Q: What does r2SCAN meta-GGA give for LaPt4Ga6 intermetallic [No. 187]?
A: The N(EF) with SOC is 0.39 per eV per atom.

Q: What does r2SCAN meta-GGA give for BaCsF6Sb [No. 143]?
A: The mean net atomic charge of Cs from Bader analysis is 0.92 e, the mean net atomic charge of Ba from Bader analysis is 1.74 e, the mean net atomic charge of Sb from Bader analysis is 2.23 e and the mean net atomic charge of F from Bader analysis is -0.82 e.